DFT results

## PH2 on Ni-terminated delta-Ni2Si(100) (axes b < a < c)
rev-vdW-DF2 results
shortest bond from adsorbate P to surface Ni: 2.22 Å
shortest bond from adsorbate P to surface Si: 2.84 Å
longest P-H bond length within the adsorbate: 1.43 Å

## adsorbed PH3 on clean Pnma NiSi(010), with b the shortest cell edge, non-dissociative adsorption, θ = 0.89 nm⁻²
vdW-DF2 results
remark: the thin slab distorts; the surface is metastable, as it has a lower form; at best metastable, as a reacted form is lower in r2SCAN+rVV10
shortest bond from adsorbate P to surface Ni: 2.29 Å

## PCl3 adsorbed on bare NiAl(110), coverage 1.08 per nm², intact
r2SCAN+rVV10 results
remark: at best metastable, as a reacted form is lower in r2SCAN+rVV10
shortest bond from adsorbate P to surface Ni: 2.10 Å
largest change in P-Cl bond length on adsorption: 0.026 Å